1. MoW2Mn6Si3 (No. 12): HSE06 density of electronic states g(E) within roughly 0.4 eV on either side of the Fermi level 0.142 states/eV per atom, Voigt–Reuss–Hill shear modulus 181.5 GPa, polycrystalline Young's modulus (Hill) 451.8 GPa, maximum zone-centre vibrational frequency of the computational cell 371.4 cm^-1, E_mix (ref. WMn2Si and MoMn2Si, both P4/mmm) 0.740 meV atom⁻¹, Hill-averaged Poisson ratio 0.244
2. Sc3CoCu2 (No. 65), neutral vacancy on the scandium sublattice (8-fold site), 24 atoms/cell: HSE06 density of electronic states g(E) within roughly 0.4 eV on either side of the Fermi level 0.606 states/eV per atom, spin polarization around the Fermi energy -1.77 %, total spin magnetic moment of the cell 0.896 μB, maximum atom-resolved spin moment 1.601 μB